DFT results

Q: What does DFT-r2SCAN give for MgCd₂Hg₂Te₅ (010) in Imm2 (thickness t = 6.9 Å)?
A: The ionization potential (IP) is 5.3 eV.